With r²SCAN, we obtain for AuInCr4Se8 (F-43m, No. 216) a magnetic moment of 0.9 μB per atom.